Simulation summary

At the r²SCAN+rVV10 level, the etch step (*N)2(*NH)Si(NH2) + HF(g) → (*N)2SiF(NH2)···*NH2 (HF adding across the Si-N back bond (to *NH)) on amorphous Si3N4 with 4.3 NH2 and 4.3 NH per nm² (at the Si that starts bonded to N at 1.71, N at 1.71, N at 1.81 and N at 1.85 Å, 1.16 nm² cell) (remark: one patch of a glass that a learned potential made; one site of one small amorphous model; the surface is metastable, as it has a lower form) shows a transition-state Hirshfeld charge of the reacting nitrogen atom of -0.20 e, a transition-state Hirshfeld charge of the reacting fluorine atom of -0.37 e and a transition-state Hirshfeld charge of the reacting hydrogen atom of 0.11 e.